| compound | symmetry | case | functional | remark | result |
|---|---|---|---|---|---|
| 2H-tungsten disulphide | - | W-site Ti (Ti_W), 2H, expt. lattice, 0 charge state | r2SCAN | such values missed their lab check, which had only other elements | S 2p ΔBE (initial state, defective minus perfect crystal, 6-atom average at 2.4 Å from the defect center) -0.61 eV; W 4f ΔBE (initial state, defective minus perfect crystal, 6-atom average at 3.2 Å from the defect center) -0.23 eV; initial-state S 2p core-level binding energy shift relative to the pristine crystal for an atom 3.9 Å from the defect center -0.15 eV; S 2p ΔBE (initial state, defective minus perfect crystal, 2-atom average at 4.0 Å from the defect center) -0.15 eV |
| 2H-MoS2 | P63/mmc | F on S's site next to O on S's site, 2H polytype, at the measured lattice, charge -1 | r2SCAN | such values missed their lab check, which had only other elements | S 2p ΔBE (initial state, defective minus perfect crystal, 2-atom average at 3.6 Å from the defect center) -0.33 eV; initial-state Mo 3d core-level binding energy shift relative to the pristine crystal for an atom 3.7 Å from the defect center -0.40 eV; S 2p ΔBE (initial state, defective minus perfect crystal, 2-atom average at 3.8 Å from the defect center) -0.54 eV; Mo 3d ΔBE (initial state, defective minus perfect crystal, 2-atom average at 5.0 Å from the defect center) -0.42 eV |